| crystal | system | functional | remark | segregation energy from the same sort of site in bulk CoSi2 (negative if bound) at the most stable site [eV] |
|---|---|---|---|---|
| interstitial O at the Σ9 (221)[1-10] symmetric tilt grain boundary in fluorite CoSi2 | solute concentration per unit boundary area: 0.79 nm⁻² | PBEsol | not checked against measurements | -1.23 |